Simulation summary

GaAl2Te3 (space group C2/m) by r2SCAN+rVV10 → net moment 0.0 μB per atom
Mn3CoSi4 (space group R3), (10-11) surface by DFT (r2SCAN) → surface energy 1.8 J/m²
Ag2 Ge1 Mg1 Te4 (space group I-4, No. 82), temperature: 900, carriers: electrons, doping: 19 by DFT (r2SCAN) → longitudinal modulus, as AMSET was given it 60 GPa
C10 F14 N1 Na1 (space group P-1, No. 2), (01-1) face by DFT (r2SCAN) (remark: perhaps lowered by a distortion) → surface energy 0.1 J/m²
In1 Si1 Te3 (space group P-31m, No. 162) by HSE06, with r2SCAN's spin-orbit correction → computed band gap in the photodiode 0.85 eV
Cu2ZnGeTeS3 (space group Cm) by Boltzmann equation in r2SCAN → share of the lattice thermal conductivity that is tunnelling between modes at 300 K by the Boltzmann equation in r2SCAN 1.76 %, ratio of the best direction's lattice thermal conductivity to the worst's at 300 K by the Boltzmann equation in r2SCAN 1.25, lattice thermal conductivity in its worst direction at 300 K by the Boltzmann equation in r2SCAN 5.82 W/(m K), mean width of the phonons, as a share of their frequency, at 300 K by the Boltzmann equation in r2SCAN 2.70 %, mean lattice thermal conductivity at 300 K by the Boltzmann equation in r2SCAN 6.49 W/(m K)
Au2Ta4O11 (space group Cc), gap: HSE06, wavelength: 2000, pitch: 900, height: 1000 by Meep, on r2SCAN with the gap of HSE06 → efficiency of a flat lens's zone at 2000 nm 48.7 %
CuPt-ordered InGaP2 (space group R3m) by r2SCAN+rVV10 → lattice thermal conductivity along a at 300 K by the Boltzmann equation in r2SCAN 46.28 W/(m K), lattice thermal conductivity along b at 300 K by the Boltzmann equation in r2SCAN 46.28 W/(m K), lattice thermal conductivity along c at 300 K by the Boltzmann equation in r2SCAN 41.60 W/(m K), free path beyond which half of the heat is carried at 300 K by the Boltzmann equation in r2SCAN 313.0 nm, mean lattice thermal conductivity with one isotope of each element at 300 K by the Boltzmann equation in r2SCAN 45.94 W/(m K), share of the heat-carrying phonons' scattering that is by four-phonon collisions at 300 K by the Boltzmann equation in r2SCAN 21.8 %
Ba4 Ce2 In2 O11 (space group Pm, No. 6) by r2SCANh → computed band gap 3.4 eV
SrZnGe2 (space group Cmcm) by linear response in r2SCAN → electron-phonon coupling λ 0.65
Br3 C1 F1 (space group Pnma, No. 62), (101) face by r2SCAN+rVV10 → surface energy 0.1 J/m²
As6 Ca5 In2 (space group Pbam, No. 55) by r2SCAN+rVV10 → density 4.49 g/cm³, energy above competing phases -3 meV/atom, cohesive energy 3.79 eV/atom
Nb2 Te1 (space group P4/nmm, No. 129) by rev-vdW-DF2 → density 8.08 g/cm³, energy above competing phases 8 meV/atom, states at Fermi level 0.86 per eV per atom
La1 N2 Sr2 (space group R-3m, No. 166), (10-17) face by DFT (r2SCAN) (remark: perhaps lowered by a distortion) → surface energy 0.8 J/m²
Au1 Cd2 Ga1 Se4 (space group Cm, No. 8) by r2SCAN+rVV10 → computed band gap 0.0 eV
Si2BP (space group P2221) by DFT (r2SCAN) → energy of formation -0.1 eV per atom